First-principles data

Calculations on F6NO2Rh (P2/m, #10) with r2SCAN+rVV10 shifted to the HSE06 gap yield a refractive index n_b at 589 nm of 1.81, a n (λ = 589 nm, E at 4° to c) of 1.97 and a refractive index at 589 nm nearly parallel to a* of 4.27.

Calculations on AgF8MnNa2 (Cmmm, #65) with r2SCAN+U shifted to the HSE06 gap yield an index of refraction along a at a wavelength of 589 nm of 1.77, a refractive index n_b at 589 nm of 1.52 and a refractive index at 589 nm for light polarized along c of 1.63.

With r2SCAN+rVV10 shifted to the HSE06 gap, we obtain for H4O12S3Sr (P-1, #2) a refractive index n_b at 589 nm of 1.54, a n (λ = 589 nm, E at 21° to c) of 1.56 and a 589 nm refractive index along an indicatrix axis inclined at 25° to a of 1.59.

Calculations on Cd2NpO6Pb (R3, #146) with r2SCAN shifted to the HSE06 gap yield an ordinary refractive index at 589 nm of 2.48 and a refractive index at 589 nm for light polarized along c of 2.46.

Calculations on LiSe3SrY (C2/m, #12) with r2SCAN+rVV10 shifted to the HSE06 gap yield a n (λ = 589 nm, E at 3° to c) of 2.49, a refractive index n_b at 589 nm of 2.55 and a refractive index at 589 nm nearly parallel to a* of 2.56.

With r2SCAN shifted to the HSE06 gap, we obtain for NaPb (I41/acd) an ordinary refractive index at 589 nm of 2.45 and a refractive index at 589 nm for light polarized along c of 2.12.

Calculations on BaCrCuF7 (C2, #5) with r2SCAN+U shifted to the HSE06 gap yield a n(589 nm) nearly ⊥ ab of 1.56, a refractive index n_b at 589 nm of 1.56 and a 589 nm refractive index along an indicatrix axis inclined at 5° to a of 1.57.

With r2SCAN+U shifted to the HSE06 gap, we obtain for Li3Ni4O8 (C2/m, #12) a n (λ = 589 nm, E at 54° to c) of 2.53, a 589 nm refractive index along an indicatrix axis inclined at 20° to a of 2.89 and a refractive index n_b at 589 nm of 3.05.

Calculations on CsO3PbY (P21/m, #11) with r2SCAN+rVV10 shifted to the HSE06 gap yield a 589 nm refractive index along an indicatrix axis inclined at 17° to a of 2.03, a n (λ = 589 nm, E at 22° to c) of 2.12 and a refractive index n_b at 589 nm of 2.15.

With r2SCAN shifted to the HSE06 gap, we obtain for CuLiO8Y4 (Cmmm, #65) an index of refraction along a at a wavelength of 589 nm of 2.27, a refractive index n_b at 589 nm of 1.93 and a refractive index at 589 nm for light polarized along c of 2.27.

Calculations on Br4ErGdH2 (P-6m2, #187) with r2SCAN+rVV10 shifted to the HSE06 gap yield an ordinary refractive index at 589 nm of 2.10 and a refractive index at 589 nm for light polarized along c of 2.03.

With r2SCAN+rVV10 shifted to the HSE06 gap, we obtain for As2KLiSn (C2/m, #12) a n (λ = 589 nm, E at 11° to c) of 2.95, a refractive index n_b at 589 nm of 3.04 and a 589 nm refractive index along an indicatrix axis inclined at 21° to a of 3.25.

Calculations on Mo3Se6Te2W (P-6m2, #187) with r2SCAN+rVV10 shifted to the HSE06 gap yield an ordinary refractive index at 589 nm of 4.92 and a refractive index at 589 nm for light polarized along c of 3.64.

Calculations on huntite-type B4Fe3O12Y (R32, #155) with r2SCAN+U shifted to the HSE06 gap yield an ordinary refractive index at 589 nm of 2.00 and a refractive index at 589 nm for light polarized along c of 1.91.

With r2SCAN+rVV10 shifted to the HSE06 gap, we obtain for F3Ge2I (C2221, #20) an index of refraction along a at a wavelength of 589 nm of 2.29, a refractive index n_b at 589 nm of 2.18 and a refractive index at 589 nm for light polarized along c of 2.32.

With r2SCAN+rVV10 shifted to the HSE06 gap, we obtain for CeK2MgS4 (P2/m, #10) a n (λ = 589 nm, E at 31° to c) of 2.20, a refractive index n_b at 589 nm of 2.42 and a 589 nm refractive index along an indicatrix axis inclined at 13° to a of 2.53.